Computed values

Within HSE06-D3(BJ)//r²SCAN+rVV10, the ligand transfer O* + SOCl2 → O-SOCl* + Cl*, which hands Cl to a top Hf atom (originally bonded to 5 O) on adsorbate-free amorphous HfO2 (surface area of 1.19 nm² per cell) (remark: not checked against measurements; one patch of a glass that a learned potential made; other bonds change too) is found to have a reaction energy from the separated reactants to the product of -3.81 eV.